| Crystal | Symmetry | Case | Method | Remark | Result |
|---|---|---|---|---|---|
| monoclinic hafnium oxide | - | Ru at an interstitial site (Ru$_{i}$), charge +1, spin 1/2, about Ci symmetry, nucleus: Hf with 7 O at 2.03 to 2.28 Å, 4.72 Å from the atom with the most spin, mean of 2 alike | HSE | - | integrated spin magnetization in the atom's Voronoi volume 0.006 electrons; integrated d spin density inside the atomic PAW sphere 0.006 electrons |
| β-silicon nitride | - | B dopant on a Si site (B$_{Si}$), charge 0, spin 1/2, about Cs symmetry, nucleus: Si with 4 N at 1.73 to 1.74 Å, 3.41 Å from the atom with the most spin, mean of 4 alike | HSE | - | integrated spin magnetization in the atom's Voronoi volume 0.000 electrons; p-projected spin magnetization within the atom's PAW sphere -0.001 electrons; integrated d spin density inside the atomic PAW sphere 0.001 electrons |
| zinc-blende Si$_{0.5}$Ge$_{0.5}$ | - | missing Si atom (v$_{Si}$), an ordered alloy, charge -1, spin 3/2, about Td symmetry, nucleus: Ge with 4 Si at 2.40 to 2.41 Å, 4.07 Å from the atom with the most spin, mean of 12 alike | PBEsol on HSE06 geometries | - | integrated spin magnetization in the atom's Voronoi volume 0.031 electrons |
| diamond cubic Si | Fd-3m | S on Si's site, charge +1, spin 1/2, about C3v symmetry, nucleus: Si with 4 Si at 2.36 to 2.37 Å, 8.06 Å from the atom with the most spin, mean of 3 alike | HSE | - | integrated spin magnetization in the atom's Voronoi volume 0.005 electrons; local s-channel spin population (PAW-sphere projection) 0.001 electrons; p-projected spin magnetization within the atom's PAW sphere 0.001 electrons |
| 4H-SiC | P63mc | Si on C's site, 4H polytype, charge +1, spin 1/2, on the quasi-cubic site of C, about C1 symmetry, nucleus: Si with 4 C at 1.88 to 1.90 Å, 4.78 Å from the atom with the most spin | r²SCAN on HSE06 geometries | - | integrated spin magnetization in the atom's Voronoi volume 0.013 electrons |
| IGZO | P2/m | Rh dopant on a Ga site (Rh$_{Ga}$), Ga and Zn ordered in rows, charge +1, spin 1/2, about Cs symmetry, nucleus: Rh with 5 O at 1.86 to 2.05 Å, part of the defect and with the most spin | r²SCAN on HSE06 geometries | - | integrated spin magnetization in the atom's Voronoi volume 0.614 electrons |
| quartz (silica) | P3$_{2}$21 | vacancy–Mg defect pair (v$_{O}$–Mg$_{Si}$), charge +1, spin 1/2, about C1 symmetry, nucleus: Si with 4 O at 1.59 to 1.67 Å, 1.67 Å from the atom with the most spin | DD-PBE0 on HSE06 geometries | HSE06, which gave the structure, may spread the hole too far | integrated spin magnetization in the atom's Voronoi volume -0.009 electrons |
| wurtzite AlN | P63mc | Al on N's site, charge +1, spin 3/2, about C3v symmetry, nucleus: N with 4 Al at 1.86 to 1.91 Å, 3.19 Å from the atom with the most spin, mean of 6 alike | r²SCAN on HSE06 geometries | - | integrated spin magnetization in the atom's Voronoi volume 0.063 electrons |
| rutile (titanium dioxide) | - | Cu dopant on a Ti site (Cu$_{Ti}$), charge -1, spin 1, about D2h symmetry, nucleus: Ti with 6 O at 1.92 to 2.04 Å, 3.52 Å from the atom with the most spin, mean of 4 alike | PBEsol on HSE06 geometries | - | integrated spin magnetization in the atom's Voronoi volume 0.005 electrons |
| hafnium silicate | I4$_{1}$/amd | P dopant on a Si site (P$_{Si}$), charge 0, spin 1/2, about C2 symmetry, nucleus: Si with 4 O at 1.62 to 1.63 Å, 5.5 Å from the atom with the most spin, mean of 2 alike | HSE | this charge is never the stable one | integrated spin magnetization in the atom's Voronoi volume 0.001 electrons |
| sinoite (disilicon dinitride oxide) | - | missing Si atom (v$_{Si}$), charge -3, spin 1/2, about C1 symmetry, nucleus: Si with 3 N at 1.63 to 1.77 Å and 1 O at 1.65 Å, 3.01 Å from the atom with the most spin | PBEsol on HSE06 geometries | - | integrated spin magnetization in the atom's Voronoi volume 0.001 electrons |